Calculated properties

amorphous Ga2O3, O atom (bonded to 3 Ga; 2.75 Å from the defect) at an O vacancy (charge +2; the missing O was bonded to 3 Ga; nearest metals Ga at 1.8 Å, Ga at 2.5 Å, Ga at 2.5 Å, Ga at 2.5 Å and Ga at 3.1 Å) | HSE06 on r2SCAN geometries (remark: such values missed their lab check; a learned potential made the glass; includes a lasting rearrangement of the glass) | C_Q(¹⁷O) 6.11 MHz
non-crystalline In-Ga oxide of metal composition In:Ga = 1:5, O atom (bonded to 1 In and 2 Ga; 3.83 Å from the defect) at interstitial H (charge -1; as a hydroxyl; nearest metals Ga at 2.2 Å, Ga at 2.3 Å, Ga at 2.3 Å, Ga at 2.6 Å and Ga at 2.7 Å) | LAK on r2SCAN geometries (remark: such values missed their lab check; a learned potential made the glass; metals trap two of the electrons, and in HSE06 such forms are almost never as stable as charge +1; includes a lasting rearrangement of the glass) | C_Q(¹⁷O) 5.31 MHz